First-principles data

BaS2O (Aea2); DFT-PBEsol (remark: doubtful: the cell and its end members may not have kept one structure); ΔE<sub>mix</sub> vs. Aea2 BaO<sub>3</sub> and Aea2 BaS<sub>3</sub>: 119.0 meV/atom
Ba<sub>2</sub>OS<sub>5</sub> (C2); DFT-HSE06 (remark: doubtful: the cell and its end members may not have kept one structure); ΔE<sub>mix</sub> vs. Aea2 BaO<sub>3</sub> and Aea2 BaS<sub>3</sub>: 73.46 meV/atom
Ba<sub>2</sub>O<sub>5</sub>S (C2); DFT (LDA) (remark: doubtful: the cell and its end members may not have kept one structure); ΔE<sub>mix</sub> vs. Aea2 BaO<sub>3</sub> and Aea2 BaS<sub>3</sub>: -276.2 meV/atom